First-principles data

InGaZnO4 (amorphous), In atom (bonded to 5 O and 1 H; to 6 O without the defect; 2.07 Å from the defect) at an O vacancy holding two H (charge +2; as one H on metal and a hydroxyl; the missing O was bonded to 2 In, 1 Ga and 1 Zn; nearest metals Ga at 2.0 Å, In at 2.2 Å, Zn at 2.5 Å, In at 2.5 Å and Zn at 3.2 Å); DFT-r2SCAN (remark: such values missed their lab check, which had only other elements; a learned potential made the glass); C_Q (e²qQ/h) of ¹¹⁵In: 153 MHz; electric field gradient asymmetry parameter: 0.69